Al$_{3}$Y$_{4}$Zn in Imm2 / r2SCAN meta-GGA / average volume per atom 25 Å3/atom